Calculated properties

K₂C₇N₁₀ (space group P1) | r2SCAN+rVV10 | shear modulus G 26 GPa | Young's modulus E 65 GPa
Pd₃HgSn₈ (space group Pm3̄m) | DFT (r2SCAN) | shear modulus G 11 GPa | Young's modulus E 31.5 GPa
EuNb2Si2C (space group P4/mmm) | DFT (r2SCAN) | shear modulus G 82.2 GPa | Young's modulus E 207 GPa
Li₃Br₂Cl (space group P3̄m1) | DFT (r2SCAN) | shear modulus G 19.5 GPa | Young's modulus E 48 GPa
MgCrF₆ (space group R3̄) | r2SCAN+U | shear modulus G 36.2 GPa | Young's modulus E 76 GPa
BiCd₂VO₆ (space group Cmc2₁) | DFT (r2SCAN) | shear modulus G 31.6 GPa | Young's modulus E 86 GPa
antifluorite sodium telluride | DFT (r2SCAN) | shear modulus G 12.4 GPa | Young's modulus E 31 GPa
Cs₂HgSnPo₄ (space group C222) | r2SCAN+rVV10 | shear modulus G 10 GPa | Young's modulus E 26 GPa
Pd4Sn7Bi (space group P-43m) | DFT (r2SCAN) | shear modulus G 15 GPa | Young's modulus E 43 GPa
Dy3Cu4Ge4 (space group Immm) | DFT-PBE | shear modulus G 67.2 GPa | Young's modulus E 164 GPa
LiIn (space group Fd-3m) | DFT (r2SCAN) | shear modulus G 20 GPa | Young's modulus E 51 GPa
Li₂BeO₂ (space group Amm2) | r2SCAN+rVV10 | shear modulus G 54 GPa | Young's modulus E 136 GPa